Computed values

Q: What does r2SCAN+rVV10 give for O3 adsorbed on β-Si3N4(10-10) with 4.5 NH2 and 4.5 NH per nm² (coverage 0.76 per nm², reacted: split into NOH2 (with NH2 from the surface, unbound) and O2 (on Si), 1 O-O bond opened) (remark: not checked against measurements; other products may be lower)?
A: The reactive adsorption energy relative to the gas-phase molecule (negative = exothermic) is -1.53 eV.

Q: What does HSE06 give for a vanadium atom occupying a Si lattice site in orthorhombic Si2N2O (Cmc21) (ground-state structure at each charge state q) (remark: not checked against measurements)?
A: The V_rel (q = +1, EF = VBM) is 2.6 Å^3, the relaxation volume in charge state +1 with the Fermi level at the conduction band minimum is 11.8 Å^3, the linear strain dependence of the formation energy under in-plane biaxial tension on (001), defect charge +1, Fermi level pinned at the valence band edge is -45 meV/% and the first derivative of the defect formation energy with respect to tensile strain, [100] uniaxial stress, q = +1, Fermi level pinned at the top of the valence band is -14 meV/%.